Calculated properties

Calculations on the point defect Ag_Ta in tantalum nitride (TaN) [No. 187] with PBEsol on r2SCAN geometries (remark: not checked against measurements) yield a solution energy (against bulk Ag and bulk Ta) of 5.06 eV.

Calculations on one Ar atom in low-k organosilicate glass (SiCOH) with a 1:1 CH3:Si ratio (Si₂₂C₂₂O₃₃H₆₆ supercell) (min.-energy site, 1 cell, d(center–nearest atom) = 2.39 Å in pristine glass, min. contact d(Ar···H) = 2.73 Å) with r2SCAN+rVV10 (remark: not checked against measurements; the glass is a bond-switching model) yield a solution energy (from the free gas, negative if bound) of -0.18 eV and a zero-point correction to the solution energy of 0.01 eV.

Calculations on one CO2 molecule in phosphosilicate glass with one P to eight Si (modelled as Si32P4O74) (at one cell's lowest site, centred 2.7 Å from the nearest atom of the undisturbed glass, closest contact C to O 2.86 Å) with PBE0-D3(BJ) on r2SCAN+rVV10 geometries (remark: not checked against measurements; the glass is a bond-switching model; bonds of the glass change) yield a solution energy (from the free gas, negative if bound) of -0.31 eV.

With r2SCAN+rVV10, we obtain for one H2O molecule in amorphous AlN network (min.-energy site, 1 cell, d(center–nearest atom) = 1.83 Å in pristine glass, min. contact d(H···N) = 1.36 Å) (remark: not checked against measurements; a learned potential made the glass; bonds of the glass change; for the intact gas, which may also react with the glass) a solution energy (from the free gas, negative if bound) of 2.88 eV and a zero-point correction to the solution energy of 0.13 eV.